Calculated properties

With HSE06 hybrid DFT, we obtain for a 2D form of Bi<sub>4</sub>GeSnTe<sub>8</sub> (uniaxially strained by +1% along a shortest lattice vector) an electron affinity of 4.23 eV.
With HSE06@PBE, we obtain for a sheet of Sb2S3 an electron affinity of 4.99 eV.
With RPBE, we obtain for a 2D form of P (uniaxially strained by +1.6% along a shortest lattice vector) an electron affinity of 3.91 eV.
With HSE06@PBE, we obtain for a 2D form of GeSb<sub>2</sub>Te<sub>4</sub> (isotropic in-plane strain of +0.75%) (remark: doubtful) an electron affinity of 4.61 eV.
Calculations on a 2D form of BrK with DFT (PBEsol) yield an electron affinity of 1.53 eV.
Calculations on a sheet of WS2 with HSE06 hybrid DFT (remark: doubtful: the step to a band edge, which was taken from another method's bands, may not hold here) yield an electron affinity of 3.73 eV.
With r2SCAN+D3(BJ)-ATM, we obtain for a 2D form of SSeSn (isotropic in-plane strain of +1.5%) an electron affinity of 5.34 eV.
With r2SCAN meta-GGA, we obtain for a 2D form of HfSSe (remark: doubtful) an electron affinity of 4.89 eV.
Calculations on a 2D form of Ge<sub>4</sub>S<sub>5</sub>Se<sub>3</sub> (cell parameters taken from Sn<sub>4</sub>S<sub>5</sub>Se<sub>3</sub>) with DFT-LDA (remark: doubtful) yield an electron affinity of 6.21 eV.
Calculations on a 2D form of GeSe (isotropic in-plane strain of +6%) with DFT (PBE) yield an electron affinity of 3.76 eV.
Calculations on a 2D form of Mo<sub>2</sub>SSe<sub>3</sub> with HSE06@PBE (remark: doubtful) yield an electron affinity of 3.79 eV.
Calculations on a sheet of Al2NCl (+3% biaxial strain in its plane) with DFT (PBEsol) yield an electron affinity of 2.88 eV.